Simulation summary

Crystal	Space group	System	Method	Remark	Result
AgGa₆La	P4/mmm, #123	neutral V(Ag) defect, periodic cell with 32 atoms	GGA-PBEsol	-	density of states within about 0.4 eV of the Fermi level 0.297 states/eV per atom
AuCu₂Rh	P4/mmm, #123	(110) facet, film thickness 5.8 Å	GGA-PBEsol	-	density of states within about 0.2 eV of the Fermi level 1.208 states/eV per atom
Co₃Ga₄Mn	P4/mmm, #123	(110) facet, film thickness 7.9 Å	r²SCAN	-	net moment 0.59 μB per atom
Cu₂GeIn₂Se₈Si	C2, #5	-	OFR2	-	hole mass (harmonic mean over directions) 0.430 m_e
SC16 GaAs	Pa-3	Sc substituting for Ga, 1 in 16	rSCAN	doubtful: it includes the strain energy of another functional's geometry	substitution energy -1.25 eV
Ni₄Ti₃	R-3, #148	Rh(Ni) defect (14-fold site), 1 out of 16	r2SCAN+rVV10	-	substitution energy -1.03 eV
AsIn₅NP₃	Cm, #8	(010) facet, film thickness 8.1 Å	PET-OMAD-S+D3(BJ) (machine-learned potential)	-	surface energy 0.90 J/m²
Ga₂HfTi₃	Pmc2₁, #26	(010) facet, film thickness 8.3 Å	r2SCAN+SOC	doubtful: it includes the strain energy of another functional's geometry	surface energy 2.21 J/m²
CuSO4	P21/m	sheet, 2 layers	rVV10	not the ground state	largest spin moment on one atom 0.600 μB
LiNb₄O₆	Pmmm, #47	-	r²SCAN	-	lattice constant a 4.118 Å; lattice constant b 4.157 Å; lattice constant c 8.240 Å
TiFe2Rh	F-43m	(110) surface, 8.3 Å film	PET-OMat-S (machine-learned potential)	-	surface energy 2.08 J/m²
Hf₂S₁₀TiV₂	P-3m1, #164	neutral Ti(V) defect, periodic cell with 45 atoms	HSE	-	density of states within about 0.4 eV of the Fermi level 0.040 states/eV per atom; spin polarisation near the Fermi level 43.78 %; net spin moment of the cell 5 μB; largest spin moment on one atom 1.155 μB